## hydroxylated α-phase Al$_2$O$_3$(0001) with 15.3 bridging OH per nm², after replacing 5.1 OH per nm² with F, 1.37 nm^2 surface supercell
r2SCAN+rVV10 results
remark: from a provisional projection
ICOHP(F-Al), mean for added F bonded to 2 Al: -4.92 eV
mean F-Al bond order (ICOBI) for added F bonded to 2 Al: 0.34

## the reaction CH3C(CH2)OH* → CH3C(CH)OH* + H* on Al-terminated RuAl(100)
RPBE//rev-vdW-DF2 results
remark: not checked against measurements
surface reaction energy ΔE, each adsorbate in its own cell: 0.17 eV

## 4H-SiC in P6$_3$mc, Fe substitutional on Si, 4H polytype, charge 0, spin 2, on the hexagonal site of Si, about Cs symmetry, nucleus: Si with 4 C at 1.86 to 1.89 Å, 3.09 Å from the atom with the most spin, the higher in isotropic coupling's size of 2 such
DFT-HSE06 results
remark: the isotropic part lacks core polarization
isotropic hyperfine constant a(²⁹Si): -5.98 MHz
anisotropic HF interaction constant b for ²⁹Si (defined by A∥ = a + 2b): -0.81 MHz

## atomic oxygen adsorbed as a layer on Al/Rh-terminated RhAl(110), cell cross-section 1.01 nm^2
rev-vdW-DF2 results
remark: not checked against measurements; the surface itself rearranges
integral formation energy per adsorbate at 8.9 nm⁻², referred to gaseous O$_2$: -3.02 eV
integral formation energy per adsorbate at 9.9 nm⁻², referred to gaseous O$_2$: -2.98 eV
integral formation energy per adsorbate at 11.9 nm⁻², referred to gaseous O$_2$: -2.83 eV

## [Ru(CH$_3$S)(H$_2$O)$_5$]²⁺ in aqueous solution, octahedral, doublet, ligand bound by 1 thiol S; ligand, in any protonation state: methanethiolate
ωB97M-V/SMD//B3LYP-D4 with no outer waters results
HOMO level: -8.709 eV
E$_{LUMO}$ (possibly a diffuse state): -1.333 eV
continuum solvation energy: -906.4 kJ/mol
μ (center-of-mass origin): 8.04 D

## the reaction CCHC* → CHC* + C* on Ru(0001) precovered with 3.9 O per nm², 1.02 nm² cell
rev-vdW-DF2 results
remark: the barrier may be too high, as the path starts above the reactants' lowest state
breaking C–C bond length in the transition state: 2.09 Å
imaginary frequency of the transition state (magnitude, rigid slab): 360 cm⁻¹
net Bader charge on the adsorbate in the activated complex: -1.01 e
ΔZPE‡ (forward): -0.10 eV

## perovskite SrTiO3, (110) film at +3% biaxial strain, space group Cc, pseudocubic axes a ≤ b, single domain at 0 K and fixed strain
DFT (LDA) results
remark: the same calculation in r2SCAN+rVV10 missed its lab check; the cell is polar, so this may be a frozen ferroelectric's response; omits the quantum motion that keeps real SrTiO3 non-polar
lowest principal value of the static dielectric constant κ: 66.2
principal static dielectric constant ε$_2$ (ε$_1$ ≤ ε$_2$ ≤ ε$_3$): 106
largest eigenvalue of the static dielectric tensor: 169

## AlN, Ge substitutional on N, total spin moment of 3 μB in the +2 charge state and 2 μB in the +1 charge state
HISS results
remark: such values missed their lab check
E(q = +2, R$_{eq}$ of q = +1) − E(q = +2, R$_{eq}$ of q = +2): 0.79 eV
Huang–Rhys factor on the q = +2 potential energy surface, starting from the q = +1 structure: 16
effective harmonic phonon energy of the q = +2 potential energy curve in the +2/+1 configuration coordinate diagram: 40 meV
E(q = +1, R$_{eq}$ of q = +2) − E(q = +1, R$_{eq}$ of q = +1): 0.83 eV
Huang–Rhys factor on the q = +1 potential energy surface, starting from the q = +2 structure: 17
effective harmonic phonon energy of the q = +1 potential energy curve in the +2/+1 configuration coordinate diagram: 41 meV